non-crystalline In–Ga–Zn oxide with [In]:[Ga]:[Zn] = 3:2:1, O atom (of a hydroxyl; neighbours Ga at 1.90 Å (which has 4 O), In at 2.21 Å (6 O); H at 0.976 Å; 0.98 Å from the defect) at interstitial H (charge +1; as a hydroxyl; nearest metals Ga at 2.4 Å, Ga at 2.7 Å, In at 2.8 Å, Ga at 3.1 Å and Ga at 3.4 Å) by LAK on r2SCAN geometries (remark: such values missed their lab check; a learned potential made the glass) → quadrupole coupling C_Q of ¹⁷O 6.81 MHz, field-gradient asymmetry η 0.82
non-crystalline In–Ga–Zn oxide with [In]:[Ga]:[Zn] = 10:1:1, O atom (bonded to 4 In; 3.70 Å from the defect) at interstitial H (charge -1; as a hydroxyl; nearest metals In at 2.4 Å, In at 2.5 Å, In at 2.6 Å, In at 2.7 Å and In at 2.9 Å) by r2SCAN (remark: such values missed their lab check; a learned potential made the glass; the structure isn't a minimum in HSE06; it may ionize in a larger cell; metals trap two of the electrons, and in HSE06 such forms are almost never as stable as charge +1; includes a lasting rearrangement of the glass) → quadrupole coupling C_Q of ¹⁷O 2.45 MHz, field-gradient asymmetry η 0.68
low-density amorphous InGaZnO<sub>4</sub> (4.75 g/cm³), O atom (bonded to 2 Ga and 1 Zn at 1.85 to 2.04 Å), quenched structure 1, no defects by r2SCAN (remark: such values missed their lab check; a learned potential made the glass) → quadrupole coupling C_Q of ¹⁷O 4.28 MHz, field-gradient asymmetry η 0.43
non-crystalline In–Ga–Zn oxide with [In]:[Ga]:[Zn] = 4:2:3, O atom (of a hydroxyl; neighbours Zn at 2.09 Å (which has 5 O), In at 2.18 Å (6 O), In at 2.34 Å (6 O); H at 0.994 Å; 0.99 Å from the defect) at interstitial H (charge +1; as a hydroxyl; nearest metals Zn at 2.3 Å, In at 2.6 Å, In at 2.6 Å, Zn at 2.6 Å and In at 3.0 Å) by r2SCAN (remark: such values missed their lab check; a learned potential made the glass; the structure isn't a minimum in HSE06; includes a lasting rearrangement of the glass) → quadrupole coupling C_Q of ¹⁷O -4.65 MHz, field-gradient asymmetry η 0.29
non-crystalline In–Ga–Zn oxide with [In]:[Ga]:[Zn] = 1:1:4, O atom (neighbours Zn at 2.02 Å (which has 5 O), Zn at 2.04 Å (4 O), In at 2.11 Å (4 O), Zn at 2.19 Å (6 O); 2.56 Å from the defect) at interstitial H (charge -1; as H on metal; nearest metals Zn at 1.7 Å, In at 1.8 Å, Zn at 2.6 Å, Ga at 3.2 Å and Zn at 3.2 Å) by r2SCAN (remark: such values missed their lab check; a learned potential made the glass; usually not the lowest form at this charge) → quadrupole coupling C_Q of ¹⁷O 3.44 MHz, field-gradient asymmetry η 0.86
non-crystalline In–Ga–Zn oxide with [In]:[Ga]:[Zn] = 2:1:3, O atom (bonded to 1 Ga and 2 Zn; 2.82 Å from the defect) at an O vacancy holding one H (charge +1; as H on metal; the missing O was bonded to 2 In, 1 Ga and 1 Zn; nearest metals In at 2.1 Å, In at 2.3 Å, Ga at 2.3 Å, Zn at 3.0 Å and Zn at 3.4 Å) by HSE06 on r2SCAN geometries (remark: such values missed their lab check; a learned potential made the glass) → quadrupole coupling C_Q of ¹⁷O 2.26 MHz
a-GaZnO (Ga:Zn = 1:2), O atom (bonded to 1 Ga and 2 Zn at 1.83 to 1.97 Å), quenched structure 1, no defects by HSE06 on r2SCAN geometries (remark: such values missed their lab check; a learned potential made the glass) → quadrupole coupling C_Q of ¹⁷O 3.90 MHz
non-crystalline In–Ga–Zn oxide with [In]:[Ga]:[Zn] = 4:1:1, O atom (bonded to 2 In, 1 Ga and 1 Zn; 2.87 Å from the defect) at an O vacancy (charge 0; the missing O was bonded to 1 In and 2 Ga; nearest metals Ga at 1.4 Å, In at 1.9 Å, Ga at 2.0 Å, In at 3.5 Å and In at 3.6 Å) by HSE06 on r2SCAN geometries (remark: such values missed their lab check; a learned potential made the glass; the sign means little, as η is near 1) → quadrupole coupling C_Q of ¹⁷O 3.16 MHz
non-crystalline In–Ga–Zn oxide with [In]:[Ga]:[Zn] = 3:1:2, O atom (bonded to 2 In and 2 Zn; to 2 In and 1 Zn without the defect; 3.58 Å from the defect) at interstitial H (charge -1; as a hydroxyl; nearest metals In at 2.4 Å, In at 2.5 Å, Ga at 2.6 Å, Zn at 2.7 Å and Zn at 2.8 Å) by r2SCAN (remark: such values missed their lab check; a learned potential made the glass; metals trap two of the electrons, and in HSE06 such forms are almost never as stable as charge +1; the sign means little, as η is near 1) → quadrupole coupling C_Q of ¹⁷O 3.74 MHz, field-gradient asymmetry η 0.93
a-InZnO (In:Zn = 1:1), O atom (bonded to 2 In and 2 Zn; 2.76 Å from the defect) at an O vacancy holding one H (charge +1; as H on metal; the missing O was bonded to 1 In and 3 Zn; nearest metals Zn at 1.9 Å, In at 1.9 Å, Zn at 2.1 Å, Zn at 2.6 Å and Zn at 3.3 Å) by HSE06 on r2SCAN geometries (remark: such values missed their lab check; a learned potential made the glass) → quadrupole coupling C_Q of ¹⁷O 3.69 MHz
non-crystalline In–Ga–Zn oxide with [In]:[Ga]:[Zn] = 1:3:2, O atom (bonded to 1 In, 1 Ga and 1 Zn at 1.91 to 2.02 Å), quenched structure 1, no defects by LAK on r2SCAN geometries (remark: such values missed their lab check; a learned potential made the glass) → quadrupole coupling C_Q of ¹⁷O 4.82 MHz
a-InZnO (In:Zn = 5:1), O atom (bonded to 3 In and 1 Zn; 3.85 Å from the defect) at interstitial H (charge +1; as a hydroxyl; nearest metals In at 2.4 Å, In at 2.5 Å, In at 2.6 Å, In at 2.8 Å and In at 3.3 Å) by r2SCAN (remark: such values missed their lab check; a learned potential made the glass) → quadrupole coupling C_Q of ¹⁷O 2.37 MHz, field-gradient asymmetry η 0.58
non-crystalline In–Ga–Zn oxide with [In]:[Ga]:[Zn] = 2:1:1, O atom (bonded to 3 In and 1 Ga; 2.90 Å from the defect) at an O vacancy holding one H (charge +1; as H on metal; the missing O was bonded to 4 In; nearest metals In at 2.0 Å, In at 2.3 Å, In at 2.5 Å, In at 2.7 Å and In at 3.6 Å) by LAK on r2SCAN geometries (remark: such values missed their lab check; a learned potential made the glass) → quadrupole coupling C_Q of ¹⁷O 2.43 MHz
a-InGaO (In:Ga = 3:1), O atom (bonded to 2 In and 1 Ga at 1.89 to 2.11 Å), quenched structure 4, no defects by r2SCAN (remark: such values missed their lab check; a learned potential made the glass) → quadrupole coupling C_Q of ¹⁷O 4.84 MHz, field-gradient asymmetry η 0.11
non-crystalline Ga<sub>2</sub>O<sub>3</sub>, O atom (bonded to 3 Ga; 3.08 Å from the defect) (the 3rd highest in coupling of 3 such) at an O vacancy (charge 0; the missing O was bonded to 3 Ga; nearest metals Ga at 1.3 Å, Ga at 1.8 Å, Ga at 1.9 Å, Ga at 3.2 Å and Ga at 3.4 Å) by r2SCAN (remark: such values missed their lab check; a learned potential made the glass; includes a lasting rearrangement of the glass) → quadrupole coupling C_Q of ¹⁷O 5.14 MHz, field-gradient asymmetry η 0.23
a-InZnO (In:Zn = 2:1), O atom (bonded to 3 In; 3.21 Å from the defect) at interstitial H (charge +1; as a hydroxyl; nearest metals Zn at 2.3 Å, In at 2.6 Å, In at 2.7 Å, In at 2.8 Å and In at 2.8 Å) by r2SCAN (remark: such values missed their lab check; a learned potential made the glass; the sign means little, as η is near 1) → quadrupole coupling C_Q of ¹⁷O -4.56 MHz, field-gradient asymmetry η 0.96
non-crystalline In–Ga–Zn oxide with [In]:[Ga]:[Zn] = 1:3:6, O atom (neighbours Ga at 1.82 Å (which has 4 O), Zn at 1.98 Å (4 O), Zn at 2.16 Å (4 O), Zn at 2.19 Å (5 O); 2.8 Å from the defect) at an O vacancy holding one H (charge +1; as H on metal; the missing O was bonded to 2 Ga and 2 Zn; nearest metals Ga at 1.9 Å, Zn at 2.1 Å, Zn at 2.5 Å, Ga at 3.0 Å and Zn at 3.1 Å) by LAK on r2SCAN geometries (remark: such values missed their lab check; a learned potential made the glass; the sign means little, as η is near 1) → quadrupole coupling C_Q of ¹⁷O -2.85 MHz, field-gradient asymmetry η 0.94
non-crystalline In<sub>2</sub>O<sub>3</sub>, O atom (bonded to 4 In; to 3 In without the defect; 2.56 Å from the defect) at interstitial H (charge -1; as H on metal; nearest metals In at 1.9 Å, In at 2.0 Å, In at 2.8 Å, In at 2.8 Å and In at 3.1 Å) by LAK on r2SCAN geometries (remark: such values missed their lab check; a learned potential made the glass; usually not the lowest form at this charge; includes a lasting rearrangement of the glass) → quadrupole coupling C_Q of ¹⁷O 3.46 MHz
non-crystalline In–Ga–Zn oxide with [In]:[Ga]:[Zn] = 2:2:1, O atom (bonded to 3 In and 1 Ga; to 3 In without the defect; 3.15 Å from the defect) at interstitial H (charge -1; as a hydroxyl; nearest metals Ga at 2.4 Å, In at 2.6 Å, In at 2.7 Å, In at 3.2 Å and In at 3.2 Å) by r2SCAN (remark: such values missed their lab check; a learned potential made the glass; metals trap two of the electrons, and in HSE06 such forms are almost never as stable as charge +1; includes a lasting rearrangement of the glass) → quadrupole coupling C_Q of ¹⁷O -1.29 MHz, field-gradient asymmetry η 0.24
non-crystalline In–Ga–Zn oxide with [In]:[Ga]:[Zn] = 2:1:2, O atom (neighbours Zn at 2.00 Å (which has 4 O), Zn at 2.03 Å (4 O), In at 2.08 Å (4 O), In at 2.20 Å (5 O); 2.93 Å from the defect) at an O vacancy (charge 0; the missing O was bonded to 2 In and 2 Zn; nearest metals Zn at 1.8 Å, In at 1.9 Å, Zn at 2.2 Å, In at 2.5 Å and In at 2.9 Å) by r2SCAN (remark: such values missed their lab check; a learned potential made the glass; it may ionize in a larger cell) → quadrupole coupling C_Q of ¹⁷O -2.38 MHz, field-gradient asymmetry η 0.88
non-crystalline In–Ga–Zn oxide with [In]:[Ga]:[Zn] = 1:1:2, O atom (bonded to 3 Ga at 1.85 to 2.00 Å), quenched structure 3, no defects by LAK on r2SCAN geometries (remark: such values missed their lab check; a learned potential made the glass) → quadrupole coupling C_Q of ¹⁷O 5.12 MHz
amorphous In-Ga oxide (In:Ga = 1:2), O atom (bonded to 1 In and 2 Ga; 3.45 Å from the defect) at an O vacancy holding one H (charge +1; as H on metal; the missing O was bonded to 2 In and 2 Ga; nearest metals Ga at 1.8 Å, Ga at 2.2 Å, In at 2.3 Å, In at 2.7 Å and Ga at 3.5 Å) by LAK on r2SCAN geometries (remark: such values missed their lab check; a learned potential made the glass; includes a lasting rearrangement of the glass) → quadrupole coupling C_Q of ¹⁷O 5.29 MHz
amorphous In-Ga-Zn oxide (In:Ga:Zn = 1:2:1), O atom (bonded to 1 In and 2 Ga; 3.50 Å from the defect) at an O vacancy holding one H (charge +1; as H on metal; the missing O was bonded to 1 Ga and 3 Zn; nearest metals Zn at 1.7 Å, Zn at 1.9 Å, Zn at 2.1 Å, Ga at 2.7 Å and In at 3.5 Å) by HSE06 on r2SCAN geometries (remark: such values missed their lab check; a learned potential made the glass) → quadrupole coupling C_Q of ¹⁷O 6.28 MHz
a-InZnO (In:Zn = 1:2), O atom (bonded to 1 In and 2 Zn at 1.90 to 2.10 Å), quenched structure 1, no defects by r2SCAN with semicore states (remark: such values missed their lab check; a learned potential made the glass) → quadrupole coupling C_Q of ¹⁷O 3.56 MHz
amorphous In-Ga-Zn oxide (In:Ga:Zn = 5:1:6), O atom (bonded to 2 In and 1 Ga; 2.65 Å from the defect) at an O vacancy holding two H (charge 0; as two H on metals; the missing O was bonded to 3 In; nearest metals In at 2.0 Å, In at 2.4 Å, In at 2.5 Å, In at 2.6 Å and In at 3.1 Å) by r2SCAN (remark: such values missed their lab check; a learned potential made the glass; includes a lasting rearrangement of the glass) → quadrupole coupling C_Q of ¹⁷O 4.93 MHz, field-gradient asymmetry η 0.26